We ran CCSD(T)-corrected RPA+rSE//r2SCAN+rVV10 on MoF6 on partially silylated alpha-cristobalite SiO2(101) with 2.4 OSiMe3 and 2.4 OH per nm² (coverage 0.61 × 10¹⁴ cm⁻², molecular state) (remark: not checked against measurements; one of several forms of this termination) and found that its adsorption energy (negative if bound) is -0.38 eV.
We ran HSE06-D3//r2SCAN+rVV10 on Br2 on a clean germanium (100) surface, p(2×2) reconstruction with asymmetric (buckled) dimers (coverage 0.78 × 10¹⁴ cm⁻², molecular state) (remark: the same calculation in r2SCAN+rVV10 missed its lab check; the gap nearly closes, so it's sensitive to the cell and method; at best metastable, as a reacted form is lower in r2SCAN+rVV10) and found that its adsorption energy (negative if bound) is -0.91 eV.
When O3 adsorbed on a (0001) ruthenium surface already carrying 2.5 acetylacetonate groups per square nanometer (1.59 nm² cell, acac: acetylacetonate) is calculated with optB88-vdW//rev-vdW-DF2 (remark: the same calculation in rev-vdW-DF2 missed its lab check on clean surfaces; includes a transfer of charge that depends on the cell, and is probably overstated; an adsorbed state may be short-lived; only a state on top of the layer, and a chemisorbed one may have been missed; it may split as it lands), the adsorption energy (negative if bound) is -1.28 eV.
When CH2F2 on an a-Al2O3 surface with an OH density of 7.2 nm⁻² (coverage 0.90 × 10¹⁴ cm⁻², molecular state) is calculated with RPBE-D3//r2SCAN+rVV10 (remark: not checked against measurements; one small patch, and a learned potential made the glass; the surface is metastable, as it has a lower form), the adsorption energy (negative if bound) is -0.39 eV.
We ran RPBE//rev-vdW-DF2 on SiCl2F2 adsorbate on Mo5Si3(110), Si-terminated (remark: the same calculation in rev-vdW-DF2 missed its lab check) and found that its adsorption energy (negative if bound) is 0.18 eV and its formation energy (against HF(g), SiH4(g), HCl(g) and H2(g)) is -3.51 eV.
We ran vdW-DF2 on NH3 on clean NiSi(010) (Pnma setting, b the shortest axis) (coverage 0.89 × 10¹⁴ cm⁻², molecular state) (remark: not checked against measurements; the thin slab distorts; the surface is metastable, as it has a lower form) and found that its adsorption energy (negative if bound) is -0.74 eV.
When RhI3 on Rh(111) is calculated with rev-vdW-DF2 (remark: this method missed its lab check), the adsorption energy (negative if bound) is -6.63 eV and the formation energy (against Rh(s), HI(g) and H2(g)) is -5.54 eV.
We ran optB88-vdW//rev-vdW-DF2 on Ir(C2H4)2(acac) adsorbed on Ir(211) precovered with 4.4 Al per nm² (1.82 nm² cell, acac: acetylacetonate) (remark: the same calculation in rev-vdW-DF2 missed its lab check on clean surfaces; an adsorbed state may be short-lived) and found that its adsorption energy (negative if bound) is -2.92 eV.
When AlCl3 on amorphous Si3N4 with fluorine at 4.3 per nm² and NH at 4.3 per nm² (coverage 0.86 × 10¹⁴ cm⁻², molecular state) is calculated with RPBE-D3//r2SCAN+rVV10 (remark: not checked against measurements; one small patch, and a learned potential made the glass; counts from the monomer, though the vapour can be largely dimers; the surface is metastable, as it has a lower form), the adsorption energy (negative if bound) is -1.56 eV.
When H2S/H:4H-SiC(0001), with each top-layer Si bonded to a single H (coverage 1.02 × 10¹⁴ cm⁻², molecular state) is calculated with RPA@PBEsol//r2SCAN+rVV10 (remark: not checked against measurements), the adsorption energy (negative if bound) is -0.08 eV.
When CO adsorbed on bare monoclinic HfO2(-111) (coverage 0.76 per nm², intact) is calculated with RPA+rSE@PBEsol//r2SCAN+rVV10 (remark: not checked against measurements), the adsorption energy (negative if bound) is -0.61 eV.
When MoF6 on an a-InGaZnO4 surface with an OH density of 6.9 nm⁻² (coverage 0.86 × 10¹⁴ cm⁻², molecular state) is calculated with RPBE-D3//r2SCAN+rVV10 (remark: not checked against measurements; one small patch, and a learned potential made the glass; the surface is metastable, as it has a lower form; at best metastable, as a reacted form is lower in r2SCAN+rVV10; a bond of the surface opens), the adsorption energy (negative if bound) is -1.56 eV.
When Si(OEt)4 adsorbed on bare Si(100), with buckled dimers (p(2×2)) (coverage 0.85 × 10¹⁴ cm⁻², molecular state) is calculated with HSE06-D3//r2SCAN+rVV10 (remark: the same calculation in r2SCAN+rVV10 missed its lab check; at best metastable, as a reacted form is lower in r2SCAN+rVV10), the adsorption energy (negative if bound) is -1.82 eV.
We ran optB88-vdW//rev-vdW-DF2 on SiH2(CH3)2 on Mo(110) (remark: the same calculation in rev-vdW-DF2 missed its lab check; some starts fell apart, so it may be short-lived) and found that its adsorption energy (negative if bound) is -1.98 eV and its formation energy (against CH4(g), SiH4(g) and H2(g)) is -1.52 eV.
When HfBr4/a-Si2N2O (surface groups per nm²: 1.7 NH2, 3.4 OH, 3.4 NH) (coverage 0.85 × 10¹⁴ cm⁻², molecular state) is calculated with HSE06-D3//r2SCAN+rVV10 (remark: not checked against measurements; one small patch, and a learned potential made the glass; the surface is metastable, as it has a lower form), the adsorption energy (negative if bound) is -1.91 eV.
When C6H6 on N/Ti-terminated TiN(100) is calculated with r2SCAN+rVV10//rev-vdW-DF2 (remark: the same calculation in rev-vdW-DF2 missed its lab check), the adsorption energy (negative if bound) is -0.78 eV and the formation energy (against CH4(g) and H2(g)) is 6.49 eV.
We ran RPBE//rev-vdW-DF2 on Al(EtCp)(CH3)2 adsorbed on Al-terminated RuAl(100) (remark: the same calculation in rev-vdW-DF2 missed its lab check) and found that its adsorption energy (negative if bound) is -0.22 eV and its formation energy (against Al(s), CH4(g) and H2(g)) is 9.12 eV.
We ran optB88-vdW//rev-vdW-DF2 on CH3Br on Al/Sc-terminated Al3Sc(111) (remark: the same calculation in rev-vdW-DF2 missed its lab check) and found that its adsorption energy (negative if bound) is -0.70 eV and its formation energy (against CH4(g), HBr(g) and H2(g)) is 0.03 eV.
We ran optB88-vdW//rev-vdW-DF2 on WO2Br on W(110) (remark: the same calculation in rev-vdW-DF2 missed its lab check) and found that its adsorption energy (negative if bound) is -5.31 eV and its formation energy (against W(s), HBr(g), H2O(g) and H2(g)) is -3.93 eV.
We ran RPBE//rev-vdW-DF2 on AlH2(Me-amd) adsorbed on Al/Ni-terminated NiAl(110) (Me-amd: N,N'-dimethylacetamidinate) (remark: the same calculation in rev-vdW-DF2 missed its lab check) and found that its adsorption energy (negative if bound) is -1.33 eV and its formation energy (against Al(s), CH4(g), NH3(g) and H2(g)) is 3.66 eV.
When SiH3CH3 on Ru/Si-terminated RuSi(110) (CsCl prototype) is calculated with r2SCAN+rVV10//rev-vdW-DF2 (remark: the same calculation in rev-vdW-DF2 missed its lab check), the adsorption energy (negative if bound) is -1.86 eV and the formation energy (against CH4(g), SiH4(g) and H2(g)) is -1.60 eV.
We ran rev-vdW-DF2 on CH3Cl adspecies on the Si termination of C54 TiSi2(111) (remark: this method missed its lab check) and found that its adsorption energy (negative if bound) is -0.31 eV and its formation energy (against CH4(g), HCl(g) and H2(g)) is 0.54 eV.
When O2 on C(100)-(2×1):H with one H per dimer carbon (coverage 0.99 × 10¹⁴ cm⁻², molecular state) is calculated with ωB97M-V//r2SCAN+rVV10 (remark: not checked against measurements), the adsorption energy (negative if bound) is -0.11 eV.
When InMe3 adsorbed on bare rutile TiO2(110) (coverage 0.87 per nm², intact) is calculated with RPBE-D3//r2SCAN+rVV10 (remark: not checked against measurements; depends on the slab's thickness; at best metastable, as a reacted form is lower in r2SCAN+rVV10), the adsorption energy (negative if bound) is -0.98 eV.
We ran RPA+rSE@PBEsol//r2SCAN+rVV10 on HF on Cl-terminated Si0.5Ge0.5(100)-(2×1), with one Cl per dimer atom (coverage 0.82 × 10¹⁴ cm⁻², molecular state) (remark: not checked against measurements; probably bound too strongly, as single excitations are large; one random arrangement of the alloy) and found that its adsorption energy (negative if bound) is -0.39 eV.